DFT (r2SCAN) gives a Ga atom (bonded to 4 O; 3.58 Å from the defect) at an O vacancy holding one H (charge +1; as H on metal; the missing O was bonded to 3 In; nearest metals In at 1.8 Å, In at 2.2 Å, In at 2.3 Å, In at 3.2 Å and In at 3.6 Å) in amorphous mixed oxide of indium, gallium and zinc in the atomic proportions 10:1:1 (remark: not checked against measurements; a learned potential made the glass; without the cell's charged background, about 0.2 eV higher per unit of positive charge; with the core hole its sign may differ) an initial-state Ga 1s binding-energy shift (relative to its element's mean in the defect-free film) of -0.10 eV and an initial-state Ga 1s binding-energy shift (relative to the same atom without the defect) of 0.09 eV.
RPBE//rev-vdW-DF2 gives H atom transfer from adsorbed CH3NC to the Si-terminated Mo5Si3(110) surface, leaving CH2NC* (remark: not checked against measurements) a reaction energy (each species adsorbed separately) of -0.07 eV.
rev-vdW-DF2 gives the reaction CH2C(O)CHCCHC* → CHC(O)CHCCHC* + H* on Ru(0001) (remark: not checked against measurements) a reaction energy (each species adsorbed separately) of 0.24 eV.
DFT (r2SCAN) gives lithium metaniobate in R3c, no. 161 (LiNbO3 structure, under uniaxial tensile stress along [2-1-13]) a volume change (at 1% tensile strain) of 0.5 %, a volume change (at 2.5% tensile strain) of 1.2 %, a volume change (at 5% tensile strain) of 2.6 %, a volume change (at 7.5% tensile strain) of 4.3 %, a volume change (at 8.8% tensile strain) of 5.3 % and a volume change (at 10% tensile strain) of 6.5 %.
hybrid DFT (HSE06) gives an O vacancy near the o-Hf0.5Zr0.5O2(100)/a-SiO2 interface (o-Hf0.5Zr0.5O2, 0.7 Å from interface 1, 1×Hf + 1×Zr coordination) (remark: one site in one model) a net spin moment (charge state +2) of 0.00 μB and a shortest distance across the vacancy, Zr-Hf (charge state +2) of 3.90 Å.
hybrid DFT (HSE06) gives Cd on Si's site in diamond cubic Si in Fd-3m (charge +1, spin 3/2, about Td symmetry, nucleus: Si with 3 Si at 2.33 Å and 1 Cd at 2.58 Å, 2.58 Å from the atom with the most spin, mean of 4 alike) (remark: the isotropic part lacks core polarization) an isotropic ²⁹Si hyperfine coupling a of -17.7 MHz and an axial ²⁹Si hyperfine coupling b (A∥ = a + 2b) of -12.2 MHz.
CCSD(T)//ωB97X-D3(BJ) predicts that the gas-phase reaction HfCpCl3 + Si(NH2)3 → HfCpCl2 + SiCl(NH2)3 (second reactant: a molecular model of a K centre, which is a threefold Si with an unpaired electron; surface modeled: silicon nitride) (remark: not checked against measurements; strong spin-orbit coupling is left out) has a reaction enthalpy at 298 K of -14.3 kJ/mol.
DFT (r2SCAN) predicts that an Ru atom inserted into amorphous ZrO2 (q = 0, average of the lowest-energy sites of the cells) (remark: a learned potential made the glass) has a Bader charge of Ru of 0.34 e and a net spin moment of 0 μB.
DFT-PBEsol predicts that ZnIr5Mg2B2 in P4/mbm, no. 127 (at the r2SCAN equilibrium geometry) has a product ρλ of resistivity and mean free path (constant mean free path, along a) of 19.7 ×10⁻¹⁶ Ω m², a product ρλ of resistivity and mean free path (constant mean free path, along c) of 7.03 ×10⁻¹⁶ Ω m² and a product ρλ of resistivity and mean free path (constant mean free path, from the conductivity's mean over directions) of 12.3 ×10⁻¹⁶ Ω m².
r2SCAN-D4//PBE0-D3(BJ) predicts that the gas-phase reaction Mo(OEt)6 + NH3 → Mo(NH2)(OEt)5 + EtOH (remark: not checked against measurements; the barrier from the reactants' complex may be much higher) has an activation enthalpy at 298 K (one step, from separated reactants) of 87.9 kJ/mol.
LAK ΔSCF on r2SCAN geometries predicts that an O atom (of a hydroxyl; neighbours Zn at 1.94 Å (which has 4 O), Zn at 2.03 Å (4 O), In at 2.43 Å (6 O); H at 0.973 Å; 0.97 Å from the defect) at interstitial H (charge -1; as a hydroxyl; nearest metals Zn at 2.3 Å, In at 2.5 Å, Zn at 2.5 Å, In at 2.6 Å and Ga at 2.7 Å) in amorphous mixed oxide of indium, gallium and zinc in the atomic proportions 2:1:2 (remark: a learned potential made the glass; it may ionize in a larger cell; metals trap two of the electrons, and in HSE06 such forms are almost never as stable as charge +1; includes a lasting rearrangement of the glass; without the cell's charged background, about 0.2 eV higher per unit of positive charge) has a core-level O 1s binding-energy shift (relative to its element's mean in the defect-free film) of 1.04 eV.
scalar-relativistic Hartree-Fock gives a two-atom system of uncharged Al and Cr in free space (collision: head-on, energy: CM frame, electronic state: lowest found) (remark: not checked against measurements) a distance of closest approach (at 1 eV) of 2.139 Å, a distance of closest approach (at 3 eV) of 1.875 Å, a distance of closest approach (at 10 eV) of 1.512 Å, a distance of closest approach (at 30 eV) of 1.203 Å, a distance of closest approach (at 100 eV) of 0.917 Å and a distance of closest approach (at 300 eV) of 0.661 Å.
LDA on r2SCAN geometries predicts that slip by 1/3[2-1-10] on the (0001) plane in zinc monoxide in P63mc, no. 186 (on the shuffle plane) (remark: not checked against measurements) has a unstable stacking fault energy (also relaxed sideways) of 1063 mJ/m².
RPBE//rev-vdW-DF2 predicts that CHOH(a) → CH(a) + OH(a) at the Al-terminated Al3Ti(110) surface has an activation barrier from the adsorbed reactant of 0.01 eV.
HSE06 on r2SCAN geometries gives an O atom (bonded to 1 Ga and 2 Zn; 3.51 Å from the defect) at interstitial H (charge -1; as a hydroxyl; nearest metals Ga at 2.4 Å, In at 2.6 Å, Zn at 2.9 Å, Ga at 3.1 Å and Ga at 3.3 Å) in amorphous mixed oxide of indium, gallium and zinc in the atomic proportions 1:1:2 (remark: such values missed their lab check; a learned potential made the glass; metals trap two of the electrons, and in HSE06 such forms are almost never as stable as charge +1; includes a lasting rearrangement of the glass) a quadrupole coupling C_Q of ¹⁷O of 4.32 MHz.
rev-vdW-DF2 predicts that the cyclo[C(CH3)CH2CHCHCHCH] surface species on molybdenum (110) (remark: this method missed its lab check) has a formation energy (against CH4(g) and H2(g)) of 4.52 eV.